CaCoAgGe in P4/nmm was studied in DFT (r2SCAN), where its principal EFG component V$_{zz}$ at the Ca site equals -1.50 ×10²¹ V/m², its asymmetry parameter η of the Ca EFG tensor equals 0.00, its abs(C$_{Q}$) for Ca equals 1.48 MHz, its position of the highest-frequency peak in the calcium NQR spectrum equals 0.317 MHz, its principal EFG component V$_{zz}$ at the Co site equals -1.57 ×10²¹ V/m² and its asymmetry parameter η of the Co EFG tensor equals 0.00.
Cr$_{4}$CuMgSe$_{8}$ in F-43m, No. 216 was studied in DFT (r2SCAN), where its compression modulus equals 74 GPa.
ErZn2 in Imma was studied in DFT (r2SCAN), where its 5d-projected local density of states at the Fermi level per eV per erbium atom equals 0.95 and its 3d-projected local density of states at the Fermi level per eV per zinc atom equals 0.012.
AgBaGeNaS$_{4}$ in I-4, No. 82 was studied in DFT (r2SCAN), where its compression modulus equals 43 GPa.
Within DFT (r2SCAN), AuMg$_{4}$Pt$_{3}$ in R-3m, No. 166 is found to have a L* of 89, a CIE a* of -4, a CIELAB b* of 5 and a C* of 6.
Au$_{5}$SrY$_{4}$ in P4/mmm, No. 123 was studied in DFT (r2SCAN), where its principal EFG component V$_{zz}$ at the Sr site equals -4.66 ×10²¹ V/m², its asymmetry parameter η of the Sr EFG tensor equals 0.00, its abs(C$_{Q}$) for Sr equals 34.4 MHz and its position of the highest-frequency peak in the strontium NQR spectrum equals 5.73 MHz.
Se$_{3}$ThTl$_{2}$ in C2/m, No. 12 was studied in r²SCAN+rVV10, where its average Bader charge of Tl equals 0.55 e, its average Bader charge of Th equals 2.22 e and its average Bader charge of Se equals -1.10 e.
Ga$_{2}$GeTa$_{5}$ in I4/mcm, No. 140 was studied in DFT (r2SCAN), where its average interband ε₂ between 800 and 2500 nm equals 35.
Within hybrid DFT (HSE06), ZnNiO(AsO4) in Pnma is found to have a calculated smallest direct gap of 2.05 eV.
Rb3NpO4(OH)2·3H2O in C2/c was studied in DFT (r2SCAN), where its single-crystal elastic constant C46 equals 1.6 GPa.
Within DFT (r2SCAN), CuFe$_{2}$Pt in Cmmm, No. 65 is found to have a L* of 81, a CIE a* of -1, a CIELAB b* of 5 and a C* of 5.
Within r²SCAN+rVV10, Ba$_{3}$S$_{6}$Zr$_{2}$ in R-3c, No. 167 is found to have a formation enthalpy of -2.23 eV atom⁻¹.
C$_{18}$H$_{38}$FeN$_{14}$Ni in P-1, No. 2 was studied in r²SCAN+rVV10 shifted to the HSE06 gap, where its long-wavelength index of refraction equals 1.66, its high-frequency dielectric constant equals 2.77, its refractive index at 589 nm equals 1.68, its Δn(λ → ∞) equals 0.014, its birefringence at 589 nm equals 0.015 and its V-number equals 54.
Within r²SCAN+rVV10, ordered Cs$_{0.75}$K$_{0.25}$I in Cmmm, No. 65 is found to have a calculated energy band gap of 4.38 eV.
InCrCl4 in C2/c was studied in r²SCAN+U+rVV10, where its mean-field transition temperature T$_{MF}$ equals 39 K, its Curie-Weiss temperature θ$_{CW}$ equals 39 K and its magnon energy bandwidth equals 14 meV.
SrVF6 in P-1 was studied in r²SCAN+U, where its ΔE$_{hull}$ equals 0.0 meV atom⁻¹ and its volumetric mass density equals 4.19 g/cm³.
HfIrTi$_{2}$ in Immm, No. 71 was studied in DFT (r2SCAN), where its DOS at E$_{F}$ with SOC equals 0.71 per eV per atom and its E$_{coh}$ (SOC) equals 6.03 eV atom⁻¹.
BCoInRh$_{2}$ in P4/mmm, No. 123 was studied in DFT (r2SCAN), where its ρ × λ (worst axis) equals 33.5 ×10⁻¹⁶ Ω m² and its degree of transport spin polarisation equals -4 %.
Within DFT (r2SCAN), BCa$_{2}$Ni$_{6}$Si in R-3m, No. 166 is found to have a plasma frequency of 2.52 eV, an RMS Fermi velocity of 2.73 ×10⁵ m/s, a λ × ρ$_{0}$ of 23.8 ×10⁻¹⁶ Ω m², a minimum plasma energy ħω_p of 2.38 eV, a maximum plasma frequency of 2.59 eV and a ρλ along the most favorable axis of 22.0 ×10⁻¹⁶ Ω m².
Within DFT (r2SCAN), CoCr$_{2}$Ni$_{3}$ in P2/c, No. 13 is found to have a formation enthalpy of 0.10 eV atom⁻¹.
Within DFT (r2SCAN), Dy$_{2}$Fe$_{12}$P$_{7}$ in Pm, No. 6 is found to have an atomic volume of 12.8 Å³/atom.
Au$_{3}$Sn$_{4}$ in C2/m, No. 12 was studied in DFT (r2SCAN), where its real part of the dielectric function at 633 nm equals -23 and its ε$_{2}$ at 633 nm equals 26.
CaZnGe in P63/mmc was studied in DFT (r2SCAN), where its average Bader charge of Ca equals 1.42 e, its average Bader charge of Zn equals -0.19 e and its average Bader charge of Ge equals -1.23 e.
Within DFT (r2SCAN), CuMgPdO4 in Imma is found to have an atomic volume of 11.0 Å³/atom.